DFT results

AcN in No. 225, start: HSE06
functional: GW (G0W0 from HSE06)
calculated electronic band gap: 0.82 eV

demicheleite-(Cl) (BiSCl) in Pnma
functional: DFT-HSE06
calculated electronic band gap: 2.59 eV
experiment: band gap 1.89 eV (SbSI type)

MoTeSe in No. 186
functional: HSE06+D3
calculated electronic band gap: 0.88 eV

CsAuSe4 in No. 12
functional: DFT-HSE06
calculated electronic band gap: 1.13 eV